Computed values

[r²SCAN+rVV10] H-covered 4H-SiC(000-1), neutral N atom on Si's site, 0.98 nm² cell (remark: includes a rearrangement of the surface; its k-points omit Γ, so the gap may be too wide; the dopant has lost some of that site's bonds): highest occupied level of the slab (with N in the second atomic layer, relative to vacuum) = -3.17 eV, lowest unoccupied level of the slab (with N in the second atomic layer, relative to vacuum) = -1.83 eV, highest occupied level of the slab (with N in the fourth atomic layer, relative to vacuum) = -3.17 eV, lowest unoccupied level of the slab (with N in the fourth atomic layer, relative to vacuum) = -2.06 eV
[HSE06//r²SCAN+rVV10] initially unpassivated, dimerized silicon (100) in the buckled p(2×2) structure, after taking up 1.7 HBr per nm² by adsorption, 1.18 nm² cell (remark: r2SCAN+rVV10 missed its lab check on level shifts): E_VBM − E_vac of the slab = -5.67 eV, CBM of the slab vs. vacuum = -4.58 eV
[r²SCAN+rVV10] clean Si(001)-2×1, strained by +1.5% in its plane, neutral C atom on Si's site, 2.44 nm² cell (remark: its k-points omit Γ, so the gap may be too wide): highest occupied level of the slab (with C in the fourth atomic layer (between the dimer rows), relative to vacuum) = -5.25 eV, lowest unoccupied level of the slab (with C in the fourth atomic layer (between the dimer rows), relative to vacuum) = -4.88 eV, highest occupied level of the slab (with C in the fourth atomic layer (under a dimer row), relative to vacuum) = -5.22 eV, lowest unoccupied level of the slab (with C in the fourth atomic layer (under a dimer row), relative to vacuum) = -4.86 eV
[HSE06//r²SCAN+rVV10] initially clean anatase TiO2(101) after substitution of 0.9 O atoms per nm², each by 2 Cl, 1.16 nm² cell: E_VBM − E_vac of the slab = -8.55 eV, CBM of the slab vs. vacuum = -5.07 eV
[r²SCAN+rVV10] α-cristobalite SiO2(101) with 4.9 Si-H per nm², etch step (*O)3SiH + HF(g) → (*O)3SiF + H2(g) (HF replacing H), 1.63 nm² cell: slab valence band maximum (VBM) including surface states, relative to vacuum, before reaction = -8.13 eV, E_LUMO − E_vac of the slab before reaction = -0.74 eV, Δμz per cell (TS − initial surface, z pointing out of the surface) = 0.11 e Å
[HSE06-D3(BJ)//r²SCAN+rVV10] GaF3(01-12) at its sixfold site, 2.01 nm² cell: E_VBM − E_vac of the slab = -11.43 eV, CBM of the slab vs. vacuum = -5.40 eV
[HSE06-D3(BJ)//r²SCAN+rVV10] α-AlF3(01-12) carrying one AlF3 adspecies, 1.92 nm² cell: E_VBM − E_vac of the slab = -11.13 eV, CBM of the slab vs. vacuum = -3.02 eV
[r²SCAN+rVV10] β-Si3N4(0001) with 6.0 NH2 and 6.0 NH per nm², reaction N-H* + SiH3(NiPr2) → N-SiH2(NiPr2)* + H2 (first ligand exchange), 1.50 nm² cell: highest occupied orbital energy E_HOMO of the unreacted slab (vacuum level at zero) = -4.24 eV, vacuum-referenced LUMO level of the slab prior to the reaction = -0.54 eV, change in the supercell dipole moment along the outward surface normal from the pre-reaction surface to the TS = -0.43 e Å
[r²SCAN+rVV10] initially bare monoclinic HfO2(-111), after adsorbing 0.8 HF per nm², 1.31 nm² cell (remark: a rebuilt layer, which a real surface needn't reach): E_VBM − E_vac of the slab = -6.70 eV, CBM of the slab vs. vacuum = -2.21 eV
[HSE06//r²SCAN+rVV10] 1L-MoS2 after S → F exchange of 2.9 S per nm², 1.40 nm² cell: E_VBM − E_vac of the slab = -5.39 eV, CBM of the slab vs. vacuum = -4.48 eV
[HSE06-D3(BJ)//r²SCAN+rVV10] Cu2O(100) with 5.6 bridging OH per nm² (a model of copper's native oxide), 1.43 nm² cell: highest occupied state of the slab referenced to the vacuum level = -4.90 eV, LUMO energy of the slab relative to the vacuum level = -2.50 eV
[r²SCAN+rVV10] (NH2 + H)/GaN(10-10) at a coverage of one NH2 on each surface Ga and one H on each surface N, reaction N-GaMe2* + NH2 → N-GaMe(CH2)* + NH3 (hydrogen abstraction by a radical; following N-H* + GaMe3 → N-GaMe2* + CH4; the grafted Ga is bonded to one N and one NH2 of the surface), 0.99 nm² cell: highest occupied orbital energy E_HOMO of the unreacted slab (vacuum level at zero) = -5.17 eV, vacuum-referenced LUMO level of the slab prior to the reaction = -2.61 eV, change in the supercell dipole moment along the outward surface normal from the pre-reaction surface to the TS = 0.11 e Å
[r²SCAN+rVV10] amorphous Al2O3 with 7.2 OH/nm², inhibitor layer of pinacolborane (bound by HBpin + H* → BC6H12O2* + H2), 1.11 nm² cell, 0.9 molecules per nm² (remark: one patch of a glass that a learned potential made; the slab has a lower form): highest occupied state of the slab referenced to the vacuum level = -6.44 eV, LUMO energy of the slab relative to the vacuum level = -1.84 eV
[r²SCAN+rVV10] H-terminated Ge(100)-(2×1) (one H per dimer atom), etch step (*Ge)2(*GeH)GeH + HCl(g) → (*Ge)2(*GeH)GeCl + H2(g) (HCl replacing H), 1.28 nm² cell (remark: its k-points omit Γ, so the gap may be too wide): slab valence band maximum (VBM) including surface states, relative to vacuum, before reaction = -4.92 eV, E_LUMO − E_vac of the slab before reaction = -3.54 eV, vacuum-aligned highest occupied level of the product slab, free of gaseous products = -5.22 eV
[r²SCAN+rVV10] wurtzite-phase ZnO(0001), hydroxylated at 5.6 bridging OH per nm², with a subsequently adsorbed load of 7.4 HCl per nm², 1.08 nm² cell (remark: a rebuilt layer, which a real surface needn't reach; the polar slab has an unscreened field): E_VBM − E_vac of the slab = -6.86 eV, CBM of the slab vs. vacuum = -5.00 eV
[r²SCAN+rVV10] H-covered Si(110), neutral Sb atom on Si's site, 1.25 nm² cell (remark: its k-points omit Γ, so the gap may be too wide): highest occupied level of the slab (with Sb in the top atomic layer, without that site's H, relative to vacuum) = -5.05 eV, lowest unoccupied level of the slab (with Sb in the top atomic layer, without that site's H, relative to vacuum) = -3.56 eV
[r²SCAN+rVV10] clean α-Fe2O3(01-12), 1.35 nm² cell: E_VBM − E_vac of the slab = -5.79 eV, CBM of the slab vs. vacuum = -4.45 eV
[r²SCAN+rVV10] H-covered Si(001)-2×1, neutral Pb atom on Si's site, 2.36 nm² cell (remark: its k-points omit Γ, so the gap may be too wide): highest occupied level of the slab (with Pb in the top atomic layer, relative to vacuum) = -5.02 eV, lowest unoccupied level of the slab (with Pb in the top atomic layer, relative to vacuum) = -3.66 eV, highest occupied level of the slab (with Pb in the second atomic layer, relative to vacuum) = -5.00 eV, lowest unoccupied level of the slab (with Pb in the second atomic layer, relative to vacuum) = -3.64 eV
[r²SCAN+rVV10] amorphous WO3 with 4.1 OH per nm² (a model of tungsten's native oxide), inhibitor layer of butylphosphonic acid (bound by BuPO3H2 + OH* → PC4H10O3* + H2O), 1.46 nm² cell, 0.7 molecules per nm² (remark: one patch of a glass that a learned potential made): highest occupied state of the slab referenced to the vacuum level = -7.84 eV, LUMO energy of the slab relative to the vacuum level = -5.03 eV
[r²SCAN+rVV10] bare bixbyite In2O3(111), etch step F2(g) → F (on 1 In and 1 O) + F (on 2 In) (F2 breaking its F-F bond), 1.78 nm² cell: slab valence band maximum (VBM) including surface states, relative to vacuum, before reaction = -6.52 eV, E_LUMO − E_vac of the slab before reaction = -5.13 eV, μ⊥(products adsorbed) − μ⊥(initial surface) per cell, positive toward the vacuum = -0.17 e Å
[r²SCAN+rVV10] SnO2(110) (rutile, P4_2/mnm, clean surface), etch step CH3Cl(g) → CH3 (on 1 O) + Cl (on 1 Sn) (CH3Cl breaking its C-Cl bond), 1.29 nm² cell (remark: sensitive to the slab's thickness): slab valence band maximum (VBM) including surface states, relative to vacuum, before reaction = -7.83 eV, E_LUMO − E_vac of the slab before reaction = -6.43 eV, Δμz per cell (TS − initial surface, z pointing out of the surface) = 0.32 e Å
[r²SCAN+rVV10] Si0.5Ge0.5(100)-(2×1), with one H on each dimer atom, etch step F2(g) → F (on the site's neighbour Ge) + F (on the site's neighbour Ge), with the surface's Ge-Ge parted (the first reaction of F2 near the Si-Ge back bond of (*Ge)(*GeH)(*Si)SiH), at a site with one Si that starts bonded to H at 1.49, Si at 2.36, Ge at 2.40 and Ge at 2.45 Å, 1.22 nm² cell (remark: its k-points omit Γ, so the gap may be too wide; one random arrangement of the alloy): slab valence band maximum (VBM) including surface states, relative to vacuum, before reaction = -5.06 eV, E_LUMO − E_vac of the slab before reaction = -3.38 eV
[r²SCAN+rVV10] bare GaAs(110), 1.35 nm² cell: E_VBM − E_vac of the slab = -5.17 eV, CBM of the slab vs. vacuum = -4.08 eV